Simulation summary

We ran r2SCAN ΔSCF on r2SCAN+rVV10 geometries on a surface Y atom (bonded to 6 O, and to Cl of the adsorbate; 1.5 Å below the adsorbate-free surface's top heavy atom; one of 4 alike) beside reacted HfCl4 (split into Cl3Hf (on O and Y) and Cl (on Y)) on hydroxylated bixbyite Y2O3(111), with 3.1 bridging OH per nm² (coverage 0.52 per nm²) (remark: its lab check passed, but had no case like this; its calibration, in a metal, may not carry over; other products may be lower; less sure for a transition metal in a compound) and found that its Y 3d5/2 binding energy (referenced to the vacuum level of the adsorbate-free surface, calibrated to one measured line) is 160.36 eV.